| crystal | space group | theory | result |
|---|---|---|---|
| VMo | Fd-3m | DFT-PBEsol | lowest ω_opt(Γ) (< 0 if imaginary) 237.7 cm^-1; electron-phonon mass enhancement parameter λ 0.290; electron MFP at 300 K 10.96 nm |
| Ir3Al5 intermetallic | P2/m, #10 | DFT-HSE06 | lowest ω_opt(Γ) (< 0 if imaginary) 42.61 cm^-1 |